Simulation summary

| formula | symmetry | system | functional | remark | result |
|---|---|---|---|---|---|
| molecular H2 trapped interstitially in an amorphous In/Ga/Zn oxide, In:Ga:Zn = 1:3:2 | - | - | DFT-HSE06 | a learned potential made the glass; not checked against measurements | site-to-site standard deviation of the lowest barrier for splitting H2 into one metal-bonded hydrogen and a hydroxyl group in a single hop (sites beside voids, charge 0) 0.16 eV; σ of the lowest single-hop migration energy E_m of H2 over void-adjacent sites (q = 0) 0.29 eV |
| IrAl | Pm-3m | S hopping between interstitial positions, under 1 bar each of H2S and H2, as if the solution stayed dilute and no compound formed | RPBE + harmonic transition-state theory on rescaled r²SCAN geometries and vibrations | not checked against measurements; the real crystal is probably full of vacancies, unlike this ideal one; the small cell strains the interstitial, raising its energy; the small cell strains the saddle, raising its energy | log10 P (permeability in atoms/m/s, T = 100 °C) -76.4; log10 P (permeability in atoms/m/s, T = 400 °C) -33.6; log10 P (permeability in atoms/m/s, T = 800 °C) -13.7 |
| Ca7Tl3N2 | Cmmm | r2SCAN structure, axes c < a < b | LAK | - | G/A (ballistic) across (001) 0.394 ×10¹⁵ S/m²; G/A (ballistic) across (100) 0.251 ×10¹⁵ S/m²; G/A (ballistic) across (010) 0.142 ×10¹⁵ S/m²; G/A (ballistic) across (110) 0.254 ×10¹⁵ S/m²; G/A (ballistic) across (101) 0.399 ×10¹⁵ S/m²; G/A (ballistic) across (011) 0.396 ×10¹⁵ S/m² |
| freestanding (100)-oriented ZrO2 thin film 6 cation layers thick, cut from the ferroelectric orthorhombic Pca2_1 phase | - | polar axis c, with 2 H2O taken up on each face per 26 Å² cell | r²SCAN+rVV10 | not checked against measurements | mid-film polar off-centering as a proportion of bulk, measured along the bulk off-centering direction 96 %; absolute in-plane polar displacement of the cations with respect to the anions at mid-film 0.278 Å; magnitude of the out-of-plane cation off-centering relative to the anions at the slab center 0.000 Å |
| SiO2/Si3N4 interface | - | Si atom (bonded to 4 N at 1.69 to 2.03 Å; 2.9 Å from the defect's centre; 5.2 Å into the amorphous Si3N4 from the interface) at an N vacancy (charge +1; 5.8 Å into the amorphous Si3N4 from the interface) in a stack | HSE06 ΔSCF | atoms' shifts narrowly missed their lab check; one small model of the interface; atoms move off their sites; the frozen core made Si's shifts 12% too large in test molecules | core-level shift (CLS) of Si 2p from its mean binding energy inside the pristine (defect-free) amorphous Si3N4 1.21 eV |
| polar orthorhombic Hf0.5Zr0.5O2 with Ti substituting for 12.5% of the cations | - | (001) film at 0% biaxial strain, one quasi-random Hf14Zr14Ti4O64 cell | DFT-r2SCAN | not checked against measurements | mean static relative permittivity at constant strain 29.2; out-of-plane static dielectric constant at fixed strain 32.3; mean optical dielectric constant 5.09; static dielectric constant along the long a axis at fixed strain 23.4; ε_b at fixed strain (static) 31.8; ε_cc(0) at fixed strain, c being the polar axis 32.3 |
| gas-phase ion-pair formation e⁻ + MoCl(PMe3) → Mo(PMe3)⁺ + Cl⁻ + e⁻ | - | - | B2GP-PLYP-D3(BJ)//ωB97X-D3(BJ) | not checked against measurements | reaction threshold energy from thermochemistry at 0 K 6.39 eV |
| alpha-Al2O3 | R-3c | Sb on the Al site, net spin 0 μB at charge 0 and 1 μB at charge -1 | DFT-r2SCAN | from an extrapolated curve; such values missed their lab check | lattice relaxation energy in charge state -1, starting from the relaxed structure of charge state 0 1.87 eV; Huang–Rhys factor S for relaxation in charge state -1 from the geometry of charge state 0 58 |
| dissociative ionization of gaseous CCl4 into CCl3 + Cl⁺ + 2 e⁻ by electron impact | - | - | PBE0-D3(BJ)//ωB97X-D3(BJ) | - | reaction threshold energy from thermochemistry at 0 K 15.74 eV |
| the aqueous cleavage of the Si-O bond of Si(OH)F2-OSiH3 (a cluster model of SiO2) by NH2OH (by its O) | - | 3 further explicit waters, etchant at 1 mol/L, associative path | PBE0-D3(BJ)/SMD//B3LYP-D4 | this method missed its lab check; the change with temperature is unreliable | per-bond log10 TST rate (rate in s⁻¹) for 1 M etchant at T = 80 °C 2.1 |
| isolated B⁰–Se⁰ atom pair | - | lowest electronic state found, spin-unrestricted | scalar-relativistic r²SCAN | - | ⟨S²⟩ at 1.4 Å 0.76; ⟨S²⟩ at 1.5 Å 0.77 |
| inward diffusion of C at the Si-terminated Mo3Si(110) surface | - | 1.5 C atoms/nm², from its most stable site on the surface to that up to 2.15 Å deep | rev-vdW-DF2 | not checked against measurements | overall barrier height excluding zero-point energy 0.64 eV; barrier zero-point correction ΔZPE -0.01 eV; preexponential factor A at 300 °C 5.7e+12 s⁻¹ |
| gaseous ZnCl2 in the saturated vapor over solid ZnCl2 | - | layered structure, space group P42/nmc, 2 formula units per primitive cell | r²SCAN+rVV10//rev-vdW-DF2 | the same calculation in rev-vdW-DF2 missed its lab check on differences between like compounds; melting and decomposition are ignored | mole fraction in the saturated vapor at a total pressure of 1 Torr 0.99 |
| gas-phase reaction Si(NHiPr)(OMe)3 → Si(NH2)(OMe)3 + propene | - | - | transition-state theory on CCSD(T)//PBE0-D3(BJ) | not checked against measurements | base-10 logarithm of the high-pressure limiting rate constant (in s⁻¹) at 200 °C -20.6; base-10 logarithm of the high-pressure limiting rate constant (in s⁻¹) at 300 °C -14.7; base-10 logarithm of the high-pressure limiting rate constant (in s⁻¹) at 400 °C -10.5 |
| amorphous In-Ga-Zn oxide (In:Ga:Zn = 1:3:6) | - | O atom (neighbours Ga at 1.85 Å (which has 4 O), Zn at 2.00 Å (4 O), Zn at 2.03 Å (3 O), In at 2.32 Å (5 O); 2.37 Å from the defect) at an O vacancy holding one H (charge -1; as H on metal; the missing O was bonded to 2 Ga and 2 Zn; nearest metals Ga at 1.8 Å, Ga at 2.2 Å, Zn at 2.4 Å, Zn at 2.6 Å and Zn at 2.9 Å) | DFT-r2SCAN | such values missed their lab check; a learned potential made the glass; metals trap two of the electrons, and in HSE06 such forms are almost never as stable as charge +1 | nuclear quadrupole coupling constant C_Q of ¹⁷O -3.53 MHz; η (EFG) 0.46 |
| gas-phase dissociative ionization e⁻ + TeH(SiMe3) → Te(SiMe3)⁺ + H + 2 e⁻ | - | - | PBE0-D3(BJ)//ωB97X-D3(BJ) | not checked against measurements | reaction threshold energy from thermochemistry at 0 K 10.56 eV |
| wz-CoO(0001) with 5.7 bridging OH nm⁻², as a model of the native oxide on cobalt | - | H2O adsorbed on a full inhibitor layer of acetylacetone (enol) (bound by Hacac + OH* → C5H7O2* + H2O; 2.8 per nm²), 1.40 nm² cell, gas at 10 Pa | transition-state theory on r²SCAN+rVV10 | this method missed its lab check on layers' densities and losses; includes a rearrangement of the surface | log₁₀ of the equilibrium fractional surface coverage of the undissociated molecule at 250 °C, reactions excluded -2.9 |
| the reaction Mo(C6H6)2* → Mo(cyclo[CCHCHCHCHCH])(C6H6)* + H* on Si-terminated hexagonal MoSi2(10-11) | - | - | r²SCAN+rVV10//rev-vdW-DF2 | the same calculation in rev-vdW-DF2 missed its lab check | intrinsic activation energy of the surface step, from the adsorbed reactant 1.23 eV; transition-state energy referenced to the vapour-phase reactant -0.17 eV |
| dissociative electron attachment to gas-phase GeH3I yielding GeH2I⁻ + H | - | - | B2GP-PLYP-D3(BJ)//ωB97X-D3(BJ) | not checked against measurements | reaction threshold energy from thermochemistry at 0 K 0.92 eV |
| pristine Ru(0001) | - | reaction Hf(NMe2)4 → Hf(NMe2)3* + NMe2* (Hf(NMe2)4 = tetrakis(dimethylamido)hafnium) at a full inhibitor layer of methanethiol (bound by MeSH → CH3S* + ½ H2; 6.3 per nm²), 1.57 nm² cell | r²SCAN+rVV10 | not checked against measurements; the inhibitors move aside, over an unknown barrier | reaction energy from the separated reactants to the adsorbed products 1.00 eV |
| SiBr3Cl adsorbed on Si-terminated NbSi2(10-12) | - | - | r²SCAN+rVV10//rev-vdW-DF2 | the same calculation in rev-vdW-DF2 missed its lab check | binding energy to the surface (negative if bound) -0.51 eV; formation energy with HCl(g), SiH4(g), HBr(g) and H2(g) as reference species -3.68 eV |
| α-cristobalite SiO2(101) slab terminated by 4.9 single Si–OH groups per nm² of surface | - | etch step (*O)3TiF + HCl(g) → (*O)2TiClF···*OH (HCl adding across the Ti-O back bond; Ti in place of the reacting Si atom), 1.63 nm² cell | transition-state theory on HSE06-D3(BJ)//r²SCAN+rVV10 with a ωB97M-V cluster correction | r2SCAN+rVV10 missed its lab check on barriers | log10 of the rate of passage through the TS in s⁻¹ per free site from the gas-phase reactant at 1 Torr and 25 °C -1.5; log10 of the rate of passage through the TS in s⁻¹ per free site from the gas-phase reactant at 1 Torr and 250 °C 0.3; log10 of the rate of passage through the TS in s⁻¹ per free site from the gas-phase reactant at 1 Torr and 600 °C 1.3; log10 of the rate constant in s⁻¹ for passage from the adsorbed state through the TS at 25 °C 0.9; log10 of the rate constant in s⁻¹ for passage from the adsorbed state through the TS at 250 °C 5.8; log10 of the rate constant in s⁻¹ for passage from the adsorbed state through the TS at 600 °C 8.4 |
| gaseous Al(nBu)Cl2 | - | name: butyldichloroaluminium | B2GP-PLYP-D3(BJ)//ωB97X-D3(BJ) | not checked against measurements | EA (adiabatic) 0.77 eV; E(neutral) − E(anion) at the anion's equilibrium geometry 1.89 eV |
| dissociative electron attachment to gas-phase MoH(CO)4 yielding H⁻ and Mo(CO)4 | - | - | r²SCAN-D4//ωB97X-D3(BJ) | not checked against measurements | reaction threshold energy from thermochemistry at 0 K 0.98 eV |